DFT results

[r²SCAN] orthorhombic SrSi₂O₅ (Cmce), Si 2p core level, reference: silicon, in space group 227: core-level-to-VBM binding energy difference = 100.64 eV, core-level ΔE_b = 1.85 eV, initial-state contribution to the binding energy shift = -0.21 eV, final-state contribution to the core-level shift = 2.06 eV